Computed values

1. PuMg7B16 [P6/mmm]: r2SCAN meta-GGA formation energy per atom -0.20 eV/atom